{"compound": "Cd-doped AlP (F-43m, 6.25% of Al sites substituted, 1.5×10²¹ cm⁻³)", "system": "neutral dopants in a periodic supercell, undoped r2SCAN lattice parameters", "method": "r²SCAN", "remark": "the same calculation in HSE06 missed its lab check", "SOC correction to m*_opt for the undoped host with rigid bands filled to the same hole density [%]": 3}
{"compound": "substitutionally Ga-doped MgZnO2 (Pmc21, 6.25% of Zn sites, 1.3×10²¹ cm⁻³)", "system": "periodically doped ordered alloy, neutral impurities, r2SCAN cell parameters from before doping", "method": "r²SCAN", "remark": "the same calculation in HSE06 missed its lab check", "SOC-induced change in the optical effective mass (undoped host, rigid-band approximation, same electron concentration) [%]": 0.0}
{"compound": "SiC (polytype 4H, P63mc) with 3.8×10²⁰ cm⁻³ of Sb impurities at 0.781% occupancy of the C sublattice", "system": "dopants neutral and periodically arranged, hexagonal-site dopant beside 4 Si, cell fixed at undoped r2SCAN, Wyckoff site symmetry 3m", "method": "r²SCAN", "remark": "the same calculation in HSE06 missed its lab check; another form is close in energy, and other methods may prefer it", "SOC-induced change in the optical effective mass (undoped host, rigid-band approximation, same electron concentration) [%]": 0.0}
{"compound": "γ-polytype InSe (R3m) where Cl occupies 2% of the Se sites, dopant density 3.4 × 10²⁰ cm⁻³", "system": "bulk layered crystal, periodic array of neutral dopants, site beside 3 In (in its layer's upper half, along z), at the undoped r2SCAN+rVV10 lattice", "method": "r2SCAN on r2SCAN+rVV10 geometries", "remark": "the same calculation in HSE06 missed its lab check", "SOC-induced change in the optical effective mass (undoped host, rigid-band approximation, same electron concentration) [%]": 0.0}
{"compound": "Zn2SnO4 (P4122) with F on 1.56% of the O sites (7.7×10²⁰ cm⁻³)", "system": "periodic array of neutral dopants, site beside 3 Zn and 1 Sn, at the undoped r2SCAN lattice, site symmetry 1", "method": "r²SCAN", "remark": "the same calculation in HSE06 missed its lab check; another form is close in energy, and other methods may prefer it", "SOC-induced change in the optical effective mass (undoped host, rigid-band approximation, same electron concentration) [%]": 0.0}
{"compound": "H-doped cubic SrTiO3 (Pm-3m) with 2.08% of the O sites substituted (1.0×10²¹ cm⁻³)", "system": "neutral dopants in a periodic supercell, undoped r2SCAN lattice parameters", "method": "r²SCAN", "remark": "the same calculation in HSE06 missed its lab check", "SOC-induced change in the optical effective mass (undoped host, rigid-band approximation, same electron concentration) [%]": 1}
{"compound": "Ge-substituted InSb (F-43m, 1.56% Ge occupancy on the Sb site, 2.3×10²⁰ cm⁻³)", "system": "periodic neutral dopants, pristine r2SCAN+rVV10 cell", "method": "r²SCAN", "remark": "the same calculation in HSE06 missed its lab check", "SOC correction to m*_opt for the undoped host with rigid bands filled to the same hole density [%]": 20}
{"compound": "Se-doped GaAlAs2 (P-4m2, 3.12% of As sites substituted, 6.8×10²⁰ cm⁻³)", "system": "periodically doped ordered alloy, neutral impurities, r2SCAN cell parameters from before doping", "method": "r²SCAN", "remark": "the same calculation in HSE06 missed its lab check", "SOC-induced change in the optical effective mass (undoped host, rigid-band approximation, same electron concentration) [%]": 0.0}